Calculated properties

With r²SCAN, we obtain for Co2NiGe6 (Immm) a volume of 15 Å³/atom.

Calculations on RhRuY2 (331) (Fm-3m) with r²SCAN yield a work function of 3.5 eV.

With GGA-PBEsol, we obtain for BaCu2Ga (R-3m) a density of 6.37 g/cm³ and a states at Fermi level of 0.48 per eV per atom.

With r2SCAN+U, scaled to measurement, we obtain for Ag3Cl8KZn2 (Pmn2_1) an energy of Mn²⁺'s emission from r2SCAN+U of 2.36 eV.

Calculations on Be2GeN4Si (Pc) with r²SCAN yield a calculated least direct gap of 5.15 eV.

Calculations on Ag2InLa (Fm-3m) with GGA-PBEsol yield an energy of formation of -0.4 eV/atom.

Calculations on Ag3S4V (I-42m) with r2SCANh yield a volume of 22 Å³/atom.

Calculations on a neutral Nb monovacancy in KNbO2 (P6_3/mmc) with r²SCAN yield a change of the net moment by a vacancy of 1 μB.

With HSE, we obtain for orthorhombic Cu2GeSe3 (Imm2) a calculated band gap of 0.1 eV. When it is measured, the band gap is 0.8 eV (thermal gap).

Calculations on pyrochlore-type O3PbTi with r2SCAN+U yield an energy of formation of -2.4 eV/atom. When O3PbTi (distorted CaTiO3 type, P4mm) is measured, the formation enthalpy is -286.5 kcal/mol (298 K).

Calculations on K2CdO2 (Pbcn) with r2SCAN+rVV10 yield a density of 3.96 g/cm³, an energy above competing phases of -20 meV/atom and a cohesive energy of 3.10 eV/atom.

With r²SCAN, we obtain for ScZrTi6N8 (Fm-3m) a net moment of 0.0 μB/atom.